First-principles data

| formula | case | theory | remark | segregation energy relative to the slab center (negative = favorable) [eV per Ti] |
|---|---|---|---|---|
| a free-standing (101) film of 6 cation layers cut from tetragonal (P42/nmc) HfO2 | indexed on a 3.6 × 3.6 × 5.2 Å cell, with 2 H2O taken up on each face, doped with 1 Ti for Hf per 45 Å² cell, dopants in the second cation layer at the face with the lower vacuum level before doping | r²SCAN on r²SCAN+rVV10 geometries | the same calculation in r2SCAN+rVV10 missed its lab check; the doped film is only metastable | -0.176 |